Calculated properties

| Formula | Symmetry | Case | Functional | Remark | Result |
|---|---|---|---|---|---|
| Au3Ag2Sn2 | C2/m | - | DFT-PBEsol | - | lowest q = 0 optical phonon frequency ν_opt (minus sign if imaginary) 38.35 cm-1 |
| Cu2HfSe3 | P2_1/m | - | HISS+SOC | doubtful | hole effective mass (harmonic mean over directions) 0.747 mₑ |
| Sc2ZrZn | P4/mmm | (110) facet, 9.0 Å film | HISS | - | WF 3.38 eV |
| Au4InSn2 | Pbam | Zn_In, 1 in 4 | DFT-HSE06 | doubtful: it relaxed to a cell whose proportions differ from the given one's by over 8% | energy of substitution 0.24 eV |
| Ga5Al3As4Sb4 | Cm | neutral Va_Al (site 3 of 3), 32-atom cell, from the pure elements | SG4 | doubtful: it includes the strain energy of another functional's geometry | E_f 2.59 eV |
| SrZn2F6 | C2/m | - | PET-MAD-S 1.6 (machine-learned potential) | - | lowest q = 0 optical phonon frequency ν_opt (minus sign if imaginary) 71.32 cm-1 |
| DyCoIn5 | P4/mmm | Sn_In (12-fold site), 1 in 20 | SOGGA | - | density of states within about 0.4 eV of the Fermi energy 0.991 states/eV per atom; near-E_F spin polarization -58.55 %; highest spin magnetic moment among all atomic sites 4.564 μB |
| Mn2Ti3O8 | C2/m | - | SOGGA | not the ground state | total magnetic moment per atom 0.77 Bohr magnetons per atom |